Calculated properties

rev-vdW-DF2 predicts that the reaction CH3CH2CH2CH3* → CH3CH2CH2CH2* + H* on Rh(100) (remark: this method missed its lab check) has an activation barrier from the adsorbed reactant of 0.48 eV and an energy of the transition state relative to the gas-phase reactant of -0.07 eV. rev-vdW-DF2 predicts that the elementary step CH₃OH* → CH₂OH* + H* on CO-covered Ir(111) with 3.9 preadsorbed CO per nm² (lateral cell area: 1.03 nm²) (remark: this method missed its lab check on clean surfaces' barriers) has an activation barrier from the adsorbed reactant of 0.86 eV, a reverse activation barrier from the separately adsorbed products of 0.91 eV and an energy of the transition state less that on the clean surface, both relative to the gas of 0.26 eV. rev-vdW-DF2 predicts that RuF₅* → RuF₄* + F* on Ru(0001) already carrying 11.8 × 10¹⁴ H adatoms/cm² (1.02 nm² surface supercell) (remark: this method missed its lab check on clean surfaces' barriers) has an activation barrier from the adsorbed reactant of 0.40 eV, an energy of the transition state relative to the gas-phase reactant of -2.71 eV and an energy of the transition state less that on the clean surface, both relative to the gas of 1.43 eV. r2SCAN+rVV10//rev-vdW-DF2 predicts that the reaction MoO2I2* → MoOI2* + O* on Mo(110) precovered with 10.7 O per nm² (1.12 nm² cell) (remark: the same calculation in rev-vdW-DF2 missed its lab check on clean surfaces' barriers; the layer rearranges into a higher form than its reference, and a lower one may exist; it may split as it lands; the layer has a lower arrangement that the search missed; the barrier may be far too high, as the path may not begin at the reactant's lowest pose) has an activation barrier from the adsorbed reactant of 0.69 eV.